| crystal | symmetry | method | hole mass (harmonic mean over directions) [m_e] |
|---|---|---|---|
| Be2CuGaTe4 | I-42m | MS2 | 0.275 |